First-principles data

LaMoB4 [Pbam]
functional: r2SCAN
volume per atom: 11.6 Å^3/atom

tetragonal Mg8PtCd7Sn16P32(101) surface [#81]
functional: r2SCAN
surface energy σ: 0.76 J/m2

In8Ga16PN23 [Pm]
functional: HSE06
computed band gap including spin-orbit coupling: 1.91 eV
ρ_calc: 6.41 g/cm³
energy relative to competing phases: 93 meV per atom

Sm5Ag2Sb [I4/mcm], (211) surface
functional: r²SCAN+rVV10
electron work function: 3.31 eV

orthorhombic Ba2Pd6Si [#71]
functional: r2SCAN
volume per atom: 19.8 Å^3/atom

tetragonal CsLiTe [#129]
functional: HSE06
computed energy band gap: 3.03 eV

orthorhombic Na3GaAs2 [#72]
functional: HSE06
computed min. direct gap: 1.40 eV
computed band gap including spin-orbit coupling: 1.34 eV

KLaO(CO3) [P-6m2]
functional: PBEsol
E_f: -2.38 eV/atom

orthorhombic Hg2CdTe2Se [#36]
functional: r²SCAN+rVV10
ρ_calc: 7.20 g/cm³
energy relative to competing phases: 36 meV per atom
cohesive energy Ec: 2.07 eV/atom

tetragonal BaCu2O4 [#88]
functional: r2SCAN
ρ_calc: 5.87 g/cm³
energy relative to competing phases: 42 meV per atom
cohesive energy Ec: 4.43 eV/atom

cubic ordered GaAs0.25P0.75 [#215]
functional: r2SCAN
E_f: -0.50 eV/atom

Zr8Ru2N5 [P4/mmm], (110) surface
functional: r2SCAN
electron work function: 3.21 eV